Calculated properties

Task: estimate the r2SCAN meta-GGA result for O grain boundary diffusion along the Σ9 (221)[1-10] symmetric tilt boundary in fcc Rh (remark: this method missed its lab check).
Answer: migration barrier of the interstitial O (along [1-10]) 0.19 eV and migration barrier of the interstitial O (along [11-4]) 1.53 eV

Task: estimate the DFT (PBEsol) result for bulk diffusion of O in Cu (remark: the same calculation in r2SCAN missed its lab check).
Answer: migration barrier of the interstitial O 0.57 eV